{"compound": "wurtzite aluminium nitride", "space_group": "P63mc, no. 186", "system": "complex formed by a C atom occupying a N lattice site and a Hf atom occupying an Al lattice site (CN–HfAl), charge +1, spin 1/2, about C3v symmetry, nucleus: Al with 3 N at 1.87 to 1.89 Å and 1 C at 1.97 Å, 1.97 Å from the atom with the most spin, mean of 3 alike", "method": "hybrid DFT (HSE06)", "quadrupole coupling eQVzz/h of ²⁷Al [MHz]": 2.89, "field-gradient asymmetry η": 0.41, "net spin on the atom (in its Voronoi cell) [electrons]": 0.005, "net s spin on the atom (in its PAW sphere) [electrons]": -0.003, "net p spin on the atom (in its PAW sphere) [electrons]": -0.002, "net d spin on the atom (in its PAW sphere) [electrons]": 0.005}